{"compound": "the gas-phase oxidative addition RhCl3 + CH3CH2I → Rh(C2H5)Cl3I", "method": "ωB97M-V//ωB97X-D3(BJ)", "remark": "this method missed its lab check on activation energies; a ground state's spin is unsure; backside and radical paths weren't searched", "298 K activation enthalpy for the triplet channel measured from the separated-reactant asymptote [kJ/mol]": 39.3}
{"compound": "Ni-Al compound Ni2Al3", "space_group": "P-3m1, No. 164", "system": "O at a vacancy of Ni near Ni on Al's site, replacing one 1a Al atom", "method": "RPBE", "remark": "not checked against measurements; it's magnetic in only some functionals", "formation energy relative to that of off-center O on Al's site, at the 1a Al site [eV]": -1.19}
{"compound": "amorphous In-Ga-Zn oxide (In:Ga:Zn = 4:1:1)", "system": "In atom (bonded to 5 O; 3.50 Å from the defect) at an O vacancy with one H 3.6 Å away (charge -1; as H on metal; the missing O was bonded to 2 In, 1 Ga and 1 Zn; the metals nearest to the vacant site are Zn at 1.8 Å, In at 1.8 Å, Zn at 2.5 Å, In at 2.7 Å and In at 3.5 Å)", "method": "HSE06 on r²SCAN geometries", "remark": "such values missed their lab check, which had only other elements; a learned potential made the glass; it may ionize in a larger cell; metals trap two of the electrons, and in HSE06 such forms are almost never as stable as charge +1", "nuclear quadrupole interaction constant C_Q(¹¹⁵In) [MHz]": -251}
{"compound": "V_OH defect (one H inside an O vacancy) in a-In-Al-Zn-O with In:Al:Zn = 3:1:2", "system": "Fermi energy set to the CBM, with respect to ½O2 and ½H2", "method": "r²SCAN", "remark": "a learned potential made the glass; not checked against measurements", "SD of E_form over sites (charge state +1) [eV]": 0.54}